DFT results

| Compound | Symmetry | System | Theory | Remark | Hole effective mass (harmonic mean over directions) [m_0] | observed |
|---|---|---|---|---|---|---|
| sinoite (Si2N2O) | - | - | revPBE+D3 | - | 2.323 | - |
| Mg2Zn3O5 (magnesium zinc oxide) | Imm2, orthorhombic | -1% uniaxial strain parallel to [100] | PBE+D3(BJ) | doubtful | 1.188 | - |
| SrHfO2 (strontium hafnium oxide) | R3m, rhombohedral | - | r2SCAN | doubtful | 1.592 | - |
| Te-I | - | -1.5% (10-10) biaxial strain | PBE | doubtful: the gap is so narrow that the bands may be inverted | 0.152 | unstrained Te (P3121): hole mass 0.19 m_e |
| Sc3TaO7 (scandium tantalum oxide) | C2221, orthorhombic | +0.8% (010) biaxial strain | PBE | doubtful | 2.066 | - |
| Li4TeSeO8 | Amm2 | +1.5% biaxial strain in the (001) plane | PBEsol | doubtful | 2.711 | - |
| ScGaO3 (scandium gallium oxide) | R3c, rhombohedral | - | PBE | doubtful | 1.994 | - |
| baddeleyite-type TiO2 | P21/c | -1.5% biaxial strain in the (010) plane | revPBE | - | 1.045 | unstrained TiO2 (anatase, I41/amd): hole mass 0.8 m_e (298 K) |
| MnBiS3 (manganese bismuth sulfide) | C2/m, monoclinic | - | rev-vdW-DF2 | doubtful | 0.901 | - |
| Cd3ZnTe2Se2 | Amm2, orthorhombic | - | vdW-DF-cx | - | 0.157 | - |
| beta-TaNO | - | -1.2% uniaxial strain parallel to [001] | PBE | doubtful | 1.193 | - |
| α-Hg2MoO4 | - | +2.4% uniaxial strain parallel to [001] | LDA | - | 0.532 | - |
| Mo2SSe2Te | P3m1, trigonal | +0.75% (0001) biaxial strain | rSCAN | - | 0.889 | - |
| In5P4As | I-4m2, tetragonal | - | LAK | - | 0.193 | - |
| n = 2 Ruddlesden–Popper Sr3Ti2O7 | - | -2.4% uniaxial strain parallel to [110] | optB88-vdW | - | 1.451 | - |
| Cu2InGaO4 (copper indium gallium oxide) | P-3m1, trigonal | +1% uniaxial strain parallel to [0001] | PBEsol | doubtful | 3.016 | - |